Computed values

crystal & symmetry & method & result \\
\hline
cadmium indium selenide CdIn₂Se₄ & I4̄2m & r2SCAN+rVV10 & mean Bader basin volume (Cd) 21.9 Å³; mean Bader basin volume (In) 21.0 Å³; mean Bader basin volume (Se) 33.9 Å³ \\
Ni2MnSi & Fm-3m & DFT-r2SCAN & mean Bader basin volume (Ni) 11.6 Å³; mean Bader basin volume (Mn) 9.7 Å³; mean Bader basin volume (Si) 12.6 Å³ \\
Zr-Ta-Ir compound ZrTaIr₂ & Amm2 & DFT-r2SCAN & mean Bader basin volume (Zr) 12.3 Å³; mean Bader basin volume (Ta) 13.6 Å³; mean Bader basin volume (Ir) 21.6 Å³ \\
Th-Mn-Al compound ThMn₄Al₈ & I4/mmm & DFT-r2SCAN & mean Bader basin volume (Th) 22.9 Å³; mean Bader basin volume (Mn) 17.4 Å³; mean Bader basin volume (Al) 14.4 Å³ \\
Ca-Au-Sn compound Ca₂Au₁₅Sn₂ & R3̄m & DFT-r2SCAN & mean Bader basin volume (Ca) 14.4 Å³; mean Bader basin volume (Au) 20.7 Å³; mean Bader basin volume (Sn) 22.7 Å³ \\
NiRh6Ir2 & P-1 & DFT-r2SCAN & mean Bader basin volume (Ni) 10.2 Å³; mean Bader basin volume (Rh) 13.6 Å³; mean Bader basin volume (Ir) 15.3 Å³ \\
Cu3Au-type PtCu₃ & - & DFT-r2SCAN & mean Bader basin volume (Pt) 17.7 Å³; mean Bader basin volume (Cu) 10.8 Å³ \\
lanthanum rhodium antimonide LaRh₃Sb₂ & C2/m & DFT-r2SCAN & mean Bader basin volume (La) 21.4 Å³; mean Bader basin volume (Rh) 19.3 Å³; mean Bader basin volume (Sb) 20.6 Å³ \\
Mg-Hf-Rh compound MgHf₆Rh₅ & Immm & DFT-r2SCAN & mean Bader basin volume (Mg) 5.5 Å³; mean Bader basin volume (Hf) 14.6 Å³; mean Bader basin volume (Rh) 24.0 Å³ \\
gamma-NaAsSe₂ & - & r2SCAN+rVV10 & mean Bader basin volume (Na) 9.6 Å³; mean Bader basin volume (As) 22.2 Å³; mean Bader basin volume (Se) 35.2 Å³ \\
C11H15BF2 & P-1 & r2SCAN+rVV10 & mean Bader basin volume (C) 9.8 Å³; mean Bader basin volume (H) 6.2 Å³; mean Bader basin volume (B) 2.0 Å³; mean Bader basin volume (F) 16.3 Å³ \\
barium yttrium manganese oxide Ba₅Y₈Mn₄O₂₁ & I4/m & r2SCAN+U & mean Bader basin volume (Ba) 23.5 Å³; mean Bader basin volume (Y) 12.2 Å³; mean Bader basin volume (Mn) 10.2 Å³; mean Bader basin volume (O) 14.1 Å³ \\
Y₂₀Si₁₂C & P2/m & DFT-r2SCAN & mean Bader basin volume (Y) 17.7 Å³; mean Bader basin volume (Si) 34.3 Å³; mean Bader basin volume (C) 22.0 Å³ \\
C44H26 & P-1 & r2SCAN+rVV10 & mean Bader basin volume (C) 10.5 Å³; mean Bader basin volume (H) 6.8 Å³ \\
BaYCuTeSe₂ & Cmcm & r2SCAN+rVV10 & mean Bader basin volume (Ba) 27.6 Å³; mean Bader basin volume (Y) 15.3 Å³; mean Bader basin volume (Cu) 15.1 Å³; mean Bader basin volume (Te) 38.8 Å³; mean Bader basin volume (Se) 35.7 Å³ \\
Nb-Mn-Ir compound Nb₃MnIr₄ & Pmma & DFT-r2SCAN & mean Bader basin volume (Nb) 12.4 Å³; mean Bader basin volume (Mn) 10.4 Å³; mean Bader basin volume (Ir) 18.9 Å³ \\